Computed values

Within r2SCAN+rVV10 with HSE06 band edges, interstitial H in K3Au3Sb2 in R-3m is found to have a (+/0) thermodynamic transition level above the valence band edge of 1.03 eV, a (+/0) thermodynamic transition level below the conduction band edge of 0.37 eV, a (0/−) thermodynamic transition level above the valence band edge of 1.14 eV and a (0/−) thermodynamic transition level below the conduction band edge of 0.26 eV.
The (0001) surface of TbCrTeO6 in P-31c (ending in half a plane of Tb over 3 O) was studied in r2SCAN+U (remark: 4f levels left out), where its offset of occupied surface levels above the VB edge equals 0.85 eV and its mean tensile surface stress (τ$_{11}$ + τ$_{22}$)/2 equals -4.7 N/m.
Within r2SCAN+rVV10 with HSE06 band edges, Cl on O's site in SrSeO3 in P21/c (site 4e at 0.35 -0.06 0.77) is found to have a ZPL energy for hole capture by the -1 charge state of 3.09 eV, a lattice relaxation energy for hole capture by the -1 charge state of 1.25 eV, a mean energy of the phonons coupled to hole capture by a centre of charge -1 of 51 meV, a classical activation energy for non-radiative capture of a hole by the defect with charge -1 of 0.68 eV, an emission peak energy for radiative hole capture in charge state -1 of 1.84 eV and an emission FWHM at 300 K for hole capture in charge state -1 of 0.68 eV.
The (110) facet of cubic Mn$_3$GeC in Pm$\bar{3}$m (a half-occupied layer of Mn termination above MnGeC) was studied in r2SCAN meta-GGA, where its electron work function equals 3.62 eV.
Antisite lithium on the terbium sublattice in rhombohedral LiTbSe$_2$ in R$\bar{3}$m was studied in HSE06 hybrid DFT (remark: further charges may be stable; 4f levels left out), where its (0/2−) thermodynamic transition level above the valence band edge equals 0.53 eV and its (0/2−) thermodynamic transition level below the conduction band edge equals 1.77 eV.
A random alloy of Sn0.489Ca0.511Te in Fm-3m was studied in r2SCAN+rVV10, where its mean separation between nearest-neighbor tin and tellurium atoms equals 3.18 Å and its mean separation between nearest-neighbor calcium and tellurium atoms equals 3.18 Å.
A magnesium dopant on a scandium site in orthorhombic scandium tungstate was studied in r2SCAN with HSE06 band edges, where its unpaired electron number in the q = +1 state equals 0.00, its unpaired electron number in the q = 0 state equals 1 and its unpaired electron number in the q = -1 state equals 0.00.
Within r2SCAN+rVV10 with HSE06 band edges, F on S's site in β-HgS in F-43m (in the growth that favours it most) is found to have a formation energy E$_f$ of the defect with charge +1 for a Fermi level at the top of the valence band of 0.10 eV and a formation energy E$_f$ of the defect with charge 0 for a Fermi level at the top of the valence band of 0.49 eV.
Within r2SCAN with HSE06 band edges, a strontium vacancy in alpha-NaFeO2-type SrHfN$_2$ is found to have a (4+/2−) thermodynamic transition level above the valence band edge of 0.31 eV and a (4+/2−) thermodynamic transition level below the conduction band edge of 0.88 eV.
Within r2SCAN meta-GGA, the (10$\bar{1}$) facet of monoclinic RbCrO$_3$Cl (rubidium chlorochromate) in P2$_1$/c (Cl termination above a half-occupied layer of O, Cr (out of CrO), Rb (out of RbO), O (out of RbO), O (out of CrO), Cl, a half-occupied layer of O and CrO) is found to have an offset of occupied surface levels above the VB edge of 0.45 eV and a mean tensile surface stress (τ$_{11}$ + τ$_{22}$)/2 of 0.1 N/m.
Within r2SCAN with HSE06 band edges, Sb on Te's site in BaPdTeO6 in P312 is found to have an E$_{ZPL}$ (electron capture, initial charge 0) of 2.03 eV, a Franck–Condon shift for electron capture at charge 0 of 0.33 eV, a mean phonon energy ħω for electron capture at q = 0 of 54 meV, a lower bound to the Huang-Rhys S factor for electron capture at a centre in charge state 0 of 6.1, a classical nonradiative multiphonon (NMP) barrier for electron capture in charge state 0 of 2.22 eV and a peak emission energy E$_{em}$ for electron capture at charge 0 (if radiative) of 1.71 eV.
Cr on Sr's site in Sr5SeS4 in C2/m (site 4i at 0.2 0 0.8) was studied in r2SCAN+rVV10 with HSE06 band edges, where its FWHM at 300 K of the luminescence from electron capture by a centre of charge +1 equals 0.55 eV.
Within r2SCAN+rVV10, AuSb2S2 in P21/m is found to have a V/N of 26.1 Å3/atom.
A tin dopant on a bismuth site in monoclinic SrBi$_2$O$_4$ in C2/m (Wyckoff position 4i (0.42, 0, 0.73), at the chemical potential limit that most favours the defect) was studied in r2SCAN+rVV10 with HSE06 band edges, where its formation energy E$_f$ of the defect with charge +1 for a Fermi level at the top of the valence band equals -0.34 eV, its formation energy E$_f$ of the defect with charge 0 for a Fermi level at the top of the valence band equals 1.95 eV and its formation energy E$_f$ of the defect with charge -1 for a Fermi level at the top of the valence band equals 3.81 eV.
the HfNbO4 (100) surface in I41md (outermost layer O, subsurface HfNbO2, from the bulk band edges) was studied in r2SCAN meta-GGA, where its ionization potential equals 4.14 eV.
The (011) surface of Sr3In11 in Immm (ending in In over Sr) was studied in r2SCAN meta-GGA, where its electron work function equals 3.68 eV.
Within HSE06 hybrid DFT, the (110) facet of orthorhombic Sr$_4$FeSbO$_8$ in Cmmm (a half-occupied layer of Fe termination above Sr, from the bulk band edges) is found to have an E$_{vac}$ − E$_{CBM}$ of 0.76 eV.
An oxygen vacancy in monoclinic BiO$_2$ (bismuth tetroxide) in C2/c (at (0.09, 0.08, 0.98), Wyckoff 8f, μ$_i$ from equilibrium with the crystal's decomposition phases) was studied in r2SCAN with HSE06 band edges (remark: further charges may be stable), where its defect formation energy with E$_F$ halfway between the VBM and CBM equals 0.63 eV.
Within r2SCAN meta-GGA, the (110) facet of cubic YCu$_4$In in F$\bar{4}$3m (YCu$_2$In termination above 2 Cu) is found to have an electron work function of 3.77 eV.
Within r2SCAN with HSE06 band edges, a fluorine dopant on an oxygen site in orthorhombic KBePO$_4$ (potassium beryllium phosphate) in Pna2$_1$ (crystallographic site 4a located at 0.01, 0.59, 0.01) is found to have a ZPL energy for hole capture by the -1 charge state of 4.08 eV, a lattice relaxation energy for hole capture by the -1 charge state of 1.68 eV, a mean energy of the phonons coupled to hole capture by a centre of charge -1 of 84 meV, a lower limit on the Huang–Rhys factor for hole capture by a center of charge -1 of 19.9, a classical activation energy for non-radiative capture of a hole by the defect with charge -1 of 0.86 eV and an emission peak energy for radiative hole capture in charge state -1 of 2.40 eV.
Interstitial Ga in wurtzite GaSb in P63mc was studied in r2SCAN+rVV10 with HSE06 band edges (remark: further charges may be stable), where its (+/0) thermodynamic transition level above the valence band edge equals 0.73 eV and its (+/0) thermodynamic transition level below the conduction band edge equals 0.01 eV.
Within r2SCAN meta-GGA, the (101) facet of tetragonal Sc$_4$GeS$_3$ in I4/mmm (ScS termination above ScGe) is found to have an electron work function of 3.10 eV.
A fluorine dopant on an oxygen site in monoclinic SrBiO$_3$ in C2/c (at (0.08, 0.23, 0.06), Wyckoff 8f, μ$_i$ from equilibrium with the crystal's decomposition phases) was studied in r2SCAN with HSE06 band edges (remark: further charges may be stable), where its defect formation energy with E$_F$ halfway between the VBM and CBM equals 0.83 eV.
Within r2SCAN with HSE06 band edges, As on F's site in SrZnAsF in P4/nmm is found to have a (2+/+) thermodynamic transition level above the valence band edge of 0.51 eV, a (2+/+) thermodynamic transition level below the conduction band edge of 0.99 eV, a (+/0) thermodynamic transition level above the valence band edge of 0.58 eV and a (+/0) thermodynamic transition level below the conduction band edge of 0.93 eV.
The (010) surface of CdSiN2 in Pna21 (ending in N over CdSi, from the bulk band edges) was studied in r2SCAN meta-GGA, where its ionization potential equals 5.76 eV.
Within r2SCAN with HSE06 band edges, interstitial sulfur in orthorhombic CaHfS$_3$ (calcium hafnium sulfide) in Pnma (optimal growth conditions for forming the defect) (remark: further charges may be stable) is found to have a formation energy E$_f$ of the defect with charge -2 for a Fermi level at the top of the valence band of 5.56 eV.
Within r2SCAN+U, the (111) facet of monoclinic Sr$_2$CoSbO$_6$ in C2/m (2 O termination above O, from the bulk band edges) is found to have an E$_{vac}$ − E$_{CBM}$ of 4.95 eV.
The (210) surface of In3GaP4 in P-43m (ending in half a plane of InGa over P) was studied in r2SCAN meta-GGA, where its theoretical surface gap equals 1.22 eV.
Interstitial O in Li5TlO4 in P42/nmc (in the growth that favours it most) was studied in r2SCAN with HSE06 band edges, where its formation energy E$_f$ of the defect with charge +1 for a Fermi level at the top of the valence band equals 0.89 eV, its formation energy E$_f$ of the defect with charge 0 for a Fermi level at the top of the valence band equals 2.11 eV, its formation energy E$_f$ of the defect with charge -1 for a Fermi level at the top of the valence band equals 4.72 eV and its formation energy E$_f$ of the defect with charge -2 for a Fermi level at the top of the valence band equals 7.63 eV.
The (0001) facet of hexagonal PuRu$_3$B$_2$ in P6/mmm (3 Ru termination above PuB$_2$) was studied in r2SCAN meta-GGA, where its electron work function equals 4.34 eV.
The (100) facet of monoclinic PSe in P2$_1$/c (Se termination above 2 P) was studied in r2SCAN+rVV10, where its specific surface energy equals 0.14 J/m2.
A titanium dopant on a silicon site in 24R-silicon carbide (3a site (0, 0, 0.29), most favorable growth conditions for the defect) was studied in r2SCAN with HSE06 band edges, where its formation energy E$_f$ of the defect with charge 0 for a Fermi level at the top of the valence band equals 2.43 eV.